Calculated properties

According to r²SCAN, cesium nitrite (CsNO2) [Cm] (remark: doubtful) has a m_e* of 5.80 m₀.

According to OFR2, Y2Au2SO3 [Pm] has a m_e* of 0.73 m₀.

According to MS-PBEl, lithium gallium selenide (LiGaSe2) [P3m1] has a m_e* of 0.14 m₀.

At the mTASK level, RaPbTeO6 [P312] shows a m_e* of 0.60 m₀.

According to r²SCAN, CdAsO2Cl [P2_1/m] has a m_e* of 0.77 m₀.

According to HSE06, InAl5As4Sb2 [P3m1] (remark: doubtful: the gap is so narrow that the bands may be inverted) has a m_e* of 0.19 m₀.

According to vdW-DF2, TaGaOCl4 [C2] has a m_e* of 1.20 m₀.

According to optB86b-vdW, AlGeTe3 [P-31m] (remark: doubtful) has a m_e* of 0.10 m₀.

At the LDA level, Ti2N2O [Cmc2_1] shows a m_e* of 0.90 m₀.

According to r2SCAN+rVV10, niobium oxide diiodide (NbOI2) [C2/m] (remark: doubtful) has a m_e* of 0.51 m₀.

At the r²SCAN level, LuNaSSe [R-3m] shows a m_e* of 0.79 m₀.

According to HSE06, Sr3Be3Sb2AsH3 [R3] has a m_e* of 0.47 m₀.

At the TASK level, Li3NbO4 [Imm2] shows a m_e* of 0.78 m₀.

According to HSE12, cubic double perovskite Sr2MnTeO6 (remark: not the ground state) has a m_e* of 0.34 m₀.

At the mBJ level, Cd2Zn2S3Se [Pmm2] shows a m_e* of 0.24 m₀.

At the PBEsol level, Li2AlGaI8 [C2] (remark: doubtful: it relaxed to a cell whose proportions differ from the given one's by over 8%) shows a m_e* of 0.95 m₀.

According to PBEsol, RbLiMgSe2 [I-4m2] has a m_e* of 0.22 m₀.

At the PBEsol level, beryllium selenate (BeSeO4) [I-4] shows a m_e* of 0.78 m₀.

According to PBEsol+D3(BJ), calcium trisulfide (CaS3) [Aea2] has a m_e* of 0.61 m₀.

At the PBEsol level, SrHfV2O8 [C2/m] shows a m_e* of 1.11 m₀.

According to PBEsol, Rb2KCl3 [P-3m1] has a m_e* of 0.42 m₀.

At the MGGAC level, lithium zinc phosphate (LiZnPO4) [I-4] shows a m_e* of 0.54 m₀.

According to LDA, RbScCdF6 [P312] has a m_e* of 0.68 m₀.

According to vdW-DF3-opt1, CsMg4P3 [P4/mmm] has a m_e* of 0.35 m₀.